Computed values

According to transition-state theory on rev-vdW-DF2//r2SCAN+rVV10, the reaction [C11H19O2]* + MoCl5 → Cl* + [C11H19O2]MoCl4 at a full inhibitor layer of 2,2,6,6-tetramethyl-3,5-heptanedione (enol) (bound by Hthd + OH* → C11H19O2* + H2O; 1.4 per nm²) on amorphous SiO2 with 4.1×10¹⁴ OH/cm² (1.45 nm² supercell, gas pressure 10 Pa) (remark: not checked against measurements; from a constrained structure, not a true saddle; one patch of a glass that a learned potential made; the final products' energy is unknown; the reference layer relaxed to a lower form; the slab has a lower form; with estimated vibrations) has a log₁₀ of the net reaction rate per surface site (s⁻¹) at 250 °C, side reactions ignored of -33.5, a log₁₀ of the net reaction rate per surface site (s⁻¹) at 400 °C, side reactions ignored of -26.4 and a log₁₀ of the net reaction rate per surface site (s⁻¹) at 550 °C, side reactions ignored of -21.9.